DFT results

amorphous SiO₂ with an amorphous HfO₂ overlayer, Hf atom (bonded to 5 O at 1.93 to 2.19 Å and 1 H at 2.32 Å; bonded to the added H; 1.4 Å into the amorphous HfO2 from the interface) at an O vacancy with added H (charge +1; at the interface) in a stack / HSE06 ΔSCF (remark: atoms' shifts narrowly missed their lab check; one small model of the interface; the frozen core made Hf's shifts 21% too large in test molecules) / core-level Hf 4f binding-energy shift (relative to the same atom without the defect): 0.46 eV